| Compound | Symmetry | Case | Method | Result |
|---|---|---|---|---|
| VSiSb | P4/nmm | on the lattice of NbSiSb | r2SCAN | density of states within about 0.2 eV of the Fermi level 0.254 states/eV per atom; Drude plasma energy (mean over directions) 1.628 eV; Drude plasma energy (in the basal plane) 1.693 eV; Drude plasma energy (along c) 1.490 eV; resistivity times mean free path, ρλ (mean over directions) 57.96 10⁻¹⁶ Ω m²; resistivity times mean free path, ρλ (in the basal plane) 52.25 10⁻¹⁶ Ω m² |
| AlCuSe4Si | I-4, tetragonal | - | PBEsol | long-wavelength refractive index (mean over directions) 2.800 |